{"formula": "Ge–10% Si alloy grown at 900 °C with Ga and Sb concentrations of 10^20.45 and 10^20 cm⁻³ respectively", "xc": "HSE (25% exact exchange in Si, 33% in Ge) defect energies with mass action", "log₁₀ of the free-hole density nh in cm⁻³": 20.26, "base-10 logarithm of the equilibrium solubility in cm⁻³": 20.75}
{"formula": "antimony-doped CdTe with a dopant concentration of 10^16.65 cm⁻³, grown at 800 °C and anion share 0.2", "xc": "HSE (33% exact exchange) defect energies in mass action", "log₁₀ of the free-hole density nh in cm⁻³": 15.73, "log₁₀(compensating charge density/cm⁻³)": 14.74, "supersaturation in energy terms [eV]": -0.700}
{"formula": "beryllium-doped GaAs with a dopant concentration of 10^16.91 cm⁻³, grown at 650 °C and anion share 0.1", "xc": "HSE (33% exact exchange) defect energies in mass action", "log₁₀ of the free-hole density nh in cm⁻³": 16.89, "base-10 logarithm of the equilibrium solubility in cm⁻³": 18.54, "supersaturation in energy terms [eV]": -0.597}
{"formula": "Ga-doped Ge (10^19.84 cm⁻³) grown at 880 °C", "xc": "HSE (25% exact exchange in Si, 33% in Ge) defect energies with mass action", "log₁₀ of the free-hole density nh in cm⁻³": 19.84, "supersaturation in energy terms [eV]": -0.581}
{"formula": "GaSb (Mg doping 10^16.5/cm³, O doping 10^15/cm³, growth temp. 700°C, anion share 0.05)", "xc": "VASP (PBEsol)", "log₁₀ of the free-hole density nh in cm⁻³": 19.73, "log₁₀(compensating charge density/cm⁻³)": 15.83, "supersaturation in energy terms [eV]": 0.804}
{"formula": "WSe2-based alloy (WS2 fraction: 30%, dopant: Nb, doping level: 10^19.7/cm³, growth temp.: 950 °C, anion share: 0.7)", "xc": "VASP (PBEsol with hybrid band edges)", "log₁₀ of the free-hole density nh in cm⁻³": 18.77, "supersaturation in energy terms [eV]": -0.581}
{"formula": "CuGaSe2 doped to 10^16 cm⁻³ with sodium and prepared at a growth temperature of 600 °C, a copper share of 1 and an anion share of 1", "xc": "VASP (PBEsol with hybrid band edges)", "log₁₀ of the free-hole density nh in cm⁻³": 17.69, "log₁₀(compensating charge density/cm⁻³)": 19.79, "supersaturation in energy terms [eV]": -0.510}
{"formula": "4H-SiC, doped with 10^17.7 cm⁻³ Al, grown at 1870 °C with anion share 1", "xc": "Our DFT code (r2SCAN)", "log₁₀ of the free-hole density nh in cm⁻³": 17.24, "log₁₀(compensating charge density/cm⁻³)": 12.23, "supersaturation in energy terms [eV]": -1.80}